Q: What does r2SCAN+rVV10 give for wurtzite ZnS, 180° domain wall, (21-30) wall plane (kinked IDB*, kink spacing 2½ cells, migrating by kink motion, -4% biaxial strain perpendicular to the polar axis)?
A: The d_mean(Zn) inside a domain is 2.287 angstrom, the lav(Zn), domain wall is 2.279 angstrom and the mean Zn bond length at the transition state for domain-wall motion is 2.274 angstrom.

Q: What does r2SCAN+rVV10 give for wurtzite ZnO, 180° domain wall, (31-40) wall plane (kinked IDB*, kink spacing 3½ cells, migrating by kink motion, +5% biaxial strain perpendicular to the polar axis)?
A: The d_mean(Zn) inside a domain is 2.003 angstrom, the lav(Zn), domain wall is 2.008 angstrom and the mean Zn bond length at the transition state for domain-wall motion is 2.012 angstrom.